Simulation summary

With GLLB-SC, we obtain for a sheet of HfSSe (space group P3m1) (1 layer) a computed lowest direct bandgap of 2.499 eV.